First-principles data

## Hf4InGaC2 (space group R-3m), m/n superlattice, m = 1, n = 1
PET-MAD-S 1.6 (machine-learned potential) results
formation energy: -0.84 eV per atom